| Crystal | Symmetry | System | Method | Remark | Result |
|---|---|---|---|---|---|
| methyl-terminated amorphous SiO2 with residual OH (2.8 Si-CH3 and 1.4 OH per nm²), a model of SiOCH | - | reaction OH* + toluidine → C7H8N* + H2O (toluidine = p-toluidine), 1.45 nm² cell, gas at 10 Pa | transition-state theory on r2SCAN+rVV10 | this method missed its lab check on sticking probabilities; one patch of a glass that a learned potential made; the slab may have a lower form | log10(r_net / s⁻¹) per site at 150 °C, competing reactions neglected -12.7; log10(r_net / s⁻¹) per site at 250 °C, competing reactions neglected -10.7; log10(r_net / s⁻¹) per site at 350 °C, competing reactions neglected -9.3; log10(r_net / s⁻¹) per site at 450 °C, competing reactions neglected -8.3 |
| otherwise H-covered Si(001)-2×1, strained by −3.0% in its plane | - | reaction Cl* + H* → HCl(g) (recombinative desorption) with one atom from each of two neighbouring top atoms that aren't dimerised (SiH-Cl and SiH-H), 2.22 nm² cell | ωB97M-V//r2SCAN+rVV10 with a CCSD(T) cluster correction | r2SCAN+rVV10 missed its lab check on barriers; a lower path may exist | E_a 2.28 eV; reverse activation barrier measured from the adsorbed final state 1.58 eV |
| TaGa3 | I4/mmm | - | RPBE + Boltzmann transport with electron-phonon scattering | the same calculation in r2SCAN missed its lab check on Hall coefficients for a constant mean free path | ordinary low-field Hall coefficient R_H for B ∥ a at 295 K (negative for electrons) -18.0 ×10⁻¹⁰ m³/C; low-field ordinary R_H (295 K, H ∥ c) 36.0 ×10⁻¹⁰ m³/C; orientationally averaged weak-field ordinary Hall coefficient at 295 K 0.009 ×10⁻¹⁰ m³/C |
| [Cu(C2H3N3)(H2O)2]⁺ cation in water | - | distorted T-shaped, singlet, ligand bound by 1 ring N, protonated at ring N; ligand, in any protonation state: 1,2,4-triazole | ωB97M-V/SMD//B3LYP-D4 with no outer waters | - | IAO charge on Cu 0.73 e; intrinsic atomic orbital charge on the 1,2,4-triazole ligand 0.14 e; IAO charge per coordinated H2O (avg.) 0.07 e; IAO charge on the most positive H 0.441 e |
| the sublimation 1/2 Hf2(C6H18N4Si)2(NMe2)4(s) → HfC10H30N6Si(g) (C6H18N4Si has SMILES CN(C)[Si]([N-2])(N(C)C)N(C)C) | - | molecular crystal, space group P21/c, 2 formula units per primitive cell | rev-vdW-DF2 | this method missed its lab check on differences between like compounds; this functional's sublimation energies depend on the pseudopotentials | electronic energy change on sublimation (no vibrational terms) 298.1 kJ/mol; heat of sublimation at 298 K 294.0 kJ/mol |
| the aqueous cleavage of the Si-Si bond of Si(OH)3-SiH3 (a cluster model of silicon) by HF2⁻ with NH4⁺ | - | 3 further explicit waters, etchant at 1 mol/L, its parts already together, an alternative to the lowest path found, associative path | ωB97M-V/C-PCM//B3LYP-D4 | this method missed its lab check | overall free-energy barrier ΔG‡ (25 °C, largest climb from the reactants or any earlier minimum) 110.6 kJ/mol |
| AlCl3* + CuI* -> AlCl3I* + Cu* on Al-terminated θ-CuAl2 (001) | - | - | RPBE//rev-vdW-DF2 | this method puts whole depositions too far uphill; the surface itself rearranges | surface reaction energy ΔE, each adsorbate in its own cell 0.62 eV |
| gaseous Pt(CO)3 | - | name: tricarbonylplatinum | r2SCAN-D4//ωB97X-D3(BJ) | not checked against measurements | vertical ionisation energy (VIE) 9.47 eV; electron affinity at the fixed neutral geometry 1.34 eV; EA_adiab 1.62 eV; vertical detachment energy (VDE) of the anion 1.61 eV |
| amorphous InGaZnO4 cooled from the melt at 3 K/ps | - | Zn atom (bonded to 4 O; 3.38 Å from the defect) at interstitial H (charge -1; as H on metal; nearest metals Zn at 1.6 Å, Zn at 1.8 Å, Ga at 3.0 Å, Zn at 3.4 Å and Zn at 3.4 Å) | DFT (r2SCAN) | such values missed their lab check; a learned potential made the glass; usually not the lowest form at this charge; includes a lasting rearrangement of the glass | ⁶⁷Zn NQCC (C_Q) 28.6 MHz; asymmetry parameter η of the electric field gradient tensor 0.49 |
| amorphous phase of In-Ga-Zn-O with 4:2:3 cation stoichiometry | - | O atom (bonded to 2 In and 2 Zn; 2.70 Å from the defect) at interstitial H (charge -1; as H on metal; nearest metals Zn at 1.6 Å, Zn at 2.0 Å, Ga at 2.5 Å, In at 3.2 Å and In at 3.2 Å) | LAK on r2SCAN geometries | such values missed their lab check; a learned potential made the glass; usually not the lowest form at this charge | ¹⁷O quadrupolar coupling constant C_Q 2.49 MHz |
| clean Mo(110) | - | Mo(CO)6 adsorbed on a full inhibitor layer of hexanethiol (bound by HexSH → C6H13* + S* + ½ H2; 2.6 per nm²), less one molecule per cell,, 1.54 nm² cell, gas at 10 Pa | transition-state theory on optB88-vdW//r2SCAN+rVV10 | not checked against measurements; the adsorbed molecule has taken so much charge that it has all but reacted; with estimated vibrations | log10 θ_eq of the intact molecule at 250 °C, neglecting reactions 0.0 |
| a-Al2O3 (7.2 OH/nm²) | - | reaction O-H* + Mo(NMe2)4 → O-Mo(NMe2)3* + HNMe2 (Mo(NMe2)4 = tetrakis(dimethylamido)molybdenum) at a full inhibitor layer of acetylacetone (enol) (bound by Hacac + OH* → C5H7O2* + H2O; 3.6 per nm²), less one molecule per cell,, 1.11 nm² cell | rev-vdW-DF2//r2SCAN+rVV10 | not checked against measurements; one patch of a glass that a learned potential made; the slab has a lower form | ΔE_TS (vs. separated reactants) 1.80 eV; activation energy E_a referenced to the adsorbed state 2.42 eV; inhibitor-induced shift in transition-state energy (inhibited minus uninhibited surface, each at its best site) 2.69 eV; ΔE, separated reactants → adsorbed products 1.25 eV; overall reaction energy, separated reactants to separated products 1.35 eV |
| gaseous PdMe2⁺ | - | doublet, cation of: dimethylpalladium | ωB97X-D3(BJ) | - | zero-point energy 1.939 eV |
| w-GaN:Y with Y at 16.7% of cation sites | - | stress-free, one quasi-random Ga40Y8N48 cell | DFT (LDA) | not checked against measurements | κ_⊥ (static, perpendicular to c, fixed strain) 10.85; static dielectric constant parallel to c at constant strain, ε_∥^S 12.81 |
| β-Si3N4(0001) with 6.0 NH2 and 6.0 NH per nm² | - | reaction N-H* + Hf(OtBu)4 → N-Hf(OtBu)3* + tBuOH (first ligand exchange), 1.50 nm² cell | r2SCAN+rVV10 | - | zero-point energy correction to the activation energy from the adsorbed state -0.13 eV; ZPE contribution to the saddle-point energy relative to the separated reactants -0.13 eV; zero-point vibrational contribution to ΔE_ads in the pre-reaction state 0.00 eV; zero-point energy correction to the reaction energy from the separated reactants to the separated products -0.01 eV |
| a-GaZnO (Ga:Zn = 1:2) | - | Ga atom (bonded to 4 O; 3.41 Å from the defect) at interstitial H (charge -1; as H on metal; nearest metals Zn at 1.6 Å, Zn at 1.8 Å, Zn at 2.8 Å, Zn at 3.2 Å and Ga at 3.3 Å) | HSE06 on r2SCAN geometries | such values missed their lab check; a learned potential made the glass; usually not the lowest form at this charge; includes a lasting rearrangement of the glass | C_Q(⁷¹Ga) -10.0 MHz |
| non-polar orthorhombic (Pbcn) HfO2 with Sc on 6.25% of the cation sites, compensating vacancies on 1.56% of the O sites and uncompensated vacancies on 3.12% of the O sites | - | stress-free, one quasi-random Hf30Sc2O61 cell | r2SCAN+rVV10 | not checked against measurements | pseudocubic lattice parameter, shortest axis 4.920 angstrom; intermediate pseudocubic lattice parameter 5.184 angstrom; max(a_pc, b_pc, c_pc) 5.649 angstrom |
| gaseous Al(tBu) | - | name: (tert-butyl)aluminium | binary-encounter-Bethe (BEB) theory on Hartree-Fock orbitals with an ωB97M-V threshold | not checked against measurements | maximum of the total ionization cross section σ_ion(E) for electron collisions 14.9 Å²; electron ionization (EI) cross-section peak energy 64 eV |
| wz-AlN:Zn,V with 25% Zn and 12.5% V as percentages of all cation sites | - | stress-free, one quasi-random Al30Zn12V6N48 cell | DFT (r2SCAN) | not checked against measurements | a 3.154 angstrom; lattice constant c 5.057 angstrom |
| isolated La⁰–Hg⁰ atom pair | - | lowest electronic state found, head-on collision, by centre-of-mass energy | scalar-relativistic MP2 | not checked against measurements | distance of closest approach at 1 eV 2.437 angstrom; distance of closest approach at 3 eV 2.211 angstrom; distance of closest approach at 10 eV 1.905 angstrom; distance of closest approach at 30 eV 1.608 angstrom; distance of closest approach at 100 eV 1.296 angstrom; distance of closest approach at 300 eV 1.041 angstrom |
| the gas-phase reaction Co(tfac)3 → Co(tfac)2 + tfac | - | tfac: trifluoroacetylacetonato | PBE0-D3(BJ) | not checked against measurements; the functionals disagree widely | bond-breaking enthalpy at 298 K 162.1 kJ/mol; ΔS of reaction at T = 298 K and p = 1 bar 260 J/(mol K) |
| Al-site Ti at the coincidence interface of NiAl(110) on O-terminated α-quartz SiO2(0001) | - | most stable site, one solute atom per 1.74 nm², matched at 15:8 surface cells, rotated by 30°, SiO2 strained by 2.9% and 0.8% | DFT (r2SCAN) | an idealized interface, with no sites tried inside the SiO2; the partner has distorted | r_min(Ti–O) measured from the solute 2.01 angstrom; r_min(Ti–Ni) measured from the solute 2.53 angstrom; q_Bader of the Ti solute 1.62 e; magnetic moment of the Ti solute (Hirshfeld) 0.00 μ_B; atomic volume of the Ti solute (Voronoi) 13.9 Å3 |
| the (30-31) twin boundary in WC-type WC | - | - | r2SCAN + Landauer transport | this method missed its lab check on pure metals' clean boundaries | resistance-area product 20.2 fΩ m²; 1 − T̄ (T̄ = mean electron transmission probability) 84.6 %; ballistic Landauer conductance per unit area 0.04192 ×10¹⁵ S/m² |
| a rearranged form of amorphous HfO2 with F, after adsorbing 1.7 HF per nm² | - | 1.20 nm² cell | r2SCAN+rVV10 | a rebuilt layer, which a real surface needn't reach; one patch of a glass that a learned potential made | pre-modification mean Bader charge of surface Hf that becomes bonded to 1 added F 2.72 e; mean net atomic charge (Bader) after modification, surface Hf with 1 added F neighbors 2.77 e; pre-modification mean length of intact back-bonds to F and O at surface Hf sites that receive 1 added F 2.062 angstrom; bond distance averaged over the intact back bonds from surface Hf carrying 1 added F to its F and O neighbors, after modification 2.073 angstrom |